{"compound": "N4IBr3Cl4", "space_group": "P-1", "method": "PET-OMat-S+D3(BJ) (machine-learned potential)", "formation energy from the elements [eV/atom]": -0.4}
{"compound": "CsSrP", "space_group": "R-3m", "method": "PET-OMat-S (machine-learned potential)", "formation energy from the elements [eV/atom]": -0.4}
{"compound": "Ti4S2Se5Te", "space_group": "P3m1", "method": "r2SCAN+D3(BJ)", "formation energy from the elements [eV/atom]": -1.3}
{"compound": "Cr2MoSi", "space_group": "Ama2", "method": "PBEsol", "formation energy from the elements [eV/atom]": -0.3}